{"compound": "C out-diffusion at the Mo(111) surface", "system": "1.9 C nm⁻², initial state: lowest-energy site 2.15–4.3 Å deep, final state: lowest-energy site ≤ 2.15 Å deep", "method": "r2SCAN+rVV10 + harmonic transition-state theory on rescaled rev-vdW-DF2 geometries and vibrations", "remark": "the same calculation in rev-vdW-DF2 missed its lab check", "decimal logarithm of the rate constant k in reciprocal seconds at 200 °C": -5.2, "decimal logarithm of the rate constant k in reciprocal seconds at 300 °C": -2.0, "decimal logarithm of the rate constant k in reciprocal seconds at 400 °C": 0.3}
{"compound": "N out-diffusion at the Si-terminated MnP-type RhSi(011) surface", "system": "axes b < a < c, N adlayer of 5.1 atoms/nm² (4 per cell), minimum-energy site ≤ 2.15 Å deep → minimum-energy surface site, for the most weakly bound atom with the rest left on the surface", "method": "RPBE + harmonic transition-state theory on rescaled rev-vdW-DF2 geometries and vibrations", "remark": "not checked against measurements; the saddle leads to a state with another adatom moved", "decimal logarithm of the rate constant k in reciprocal seconds at 200 °C": 3.0, "decimal logarithm of the rate constant k in reciprocal seconds at 300 °C": 4.8, "decimal logarithm of the rate constant k in reciprocal seconds at 400 °C": 6.1}